formula & symmetry & system & method & remark & result \\
\hline
TiPtCu & P4/nmm, tetragonal & - & DFT (PBEsol) & - & ρ$_{0λ}$ along c 22.27 10⁻¹⁶ Ω m² \\
Ca3SSe2 & P-3m1 & at 1 GPa & DFT (PBEsol) & without LO-TO splitting & highest Γ-point phonon frequency 291 1/cm \\
Li$_{2}$SiS$_{3}$ & Cmc2$_{1}$, orthorhombic & - & MACE-MPA-0 (machine-learned potential) & - & enthalpy of formation -1.06 eV per atom \\
Cs$_{2}$PdH$_{3}$Cl & Amm2, orthorhombic & - & HSE06 hybrid DFT & - & enthalpy of formation -0.71 eV per atom \\
MgLiCuSnSe$_{4}$ & I$\bar{4}$, tetragonal & - & MS1 & - & electron effective mass m* 0.16 m_e \\
Ti$_{3}$C$_{2}$As & P6$_{3}$/mmc, hexagonal & - & PET-OMat-S (machine-learned potential) & - & lowest q = 0 optical phonon frequency ν$_{opt}$ (minus sign if imaginary) 91.04 1/cm \\
Mn8CN & Fm-3m & - & r2SCAN meta-GGA & - & near-Fermi-level density of states (DOS, window half-width ≈ 0.2 eV) 0.827 states/eV per atom; spin polarization ratio near the Fermi energy -60.06 %; highest spin moment of any atom 4.057 μ_B \\
L12 TiCo$_{3}$ & Pm$\bar{3}$m, cubic & -2.4% biaxial strain in the (111) plane & r2SCAN+rVV10 & doubtful & total magnetic moment per atom 0.69 μB per atom \\